{"formula": "Ca2GaSbO6", "sg": "I4/m", "xc": "r2SCAN+D3(BJ)", "electron effective mass m* [m0]": 0.35}
{"formula": "indium aluminum selenide (InAlSe3)", "sg": "C2/m, #12", "xc": "mTASK", "electron effective mass m* [m0]": 0.70}